Computed values

With DFT-HSE06, we obtain for the (100) surface of Pb3SSeTe (C2/m) (13.0 Å film) a calculated band gap of 1.14 eV.

With MS1, we obtain for tungsten replacing germanium in chalcopyrite cadmium germanium diarsenide (substitution level 1/8) (remark: doubtful: it includes the strain energy of another functional's geometry) a substitution energy of 2.46 eV.

Calculations on a neutral Se vacancy in CuSeO4 (C2/c) (36-atom cell, from the pure elements) with r²SCAN+D4 (remark: doubtful: it includes the strain energy of another functional's geometry) yield a formation energy of 5.25 eV.

With DFT-PBEsol, we obtain for a neutral C interstitial in TiNi2Si2 (I4/mmm) (25-atom cell, from the pure elements) a formation energy of 1.83 eV.

Calculations on the (100) surface plane of tetragonal CoPd₃ (I4/mmm) (5.7 Å slab) with DFT (LDA) (remark: doubtful: it includes the strain energy of another functional's geometry) yield a surface energy of 2.28 J/m².

With DFT (LDA), we obtain for a (100) film of Ca3Mg2Al7 (about 14 Å thick (on the ordered crystal's own axes), with Sn for the outermost Al) (remark: doubtful: a label or description may not fit the structure that was computed) a density of states within about 0.2 eV of the Fermi level of 0.421 states/eV per atom.

Calculations on the (100) surface plane of tetragonal Sn₂HgBi₂ (P4/mbm) (12.9 Å slab) with DFT-PBEsol yield a mean distance to the nearest neighbour of 3.119 Å, a distance between the film's outermost nuclei of 10.78 Å and a shortest distance between two atoms of 3.085 Å.

With HSE12s, we obtain for the (100) surface plane of orthorhombic MnFe₇ (Cmmm) (4.2 Å slab) a calculated band gap of 0.00 eV.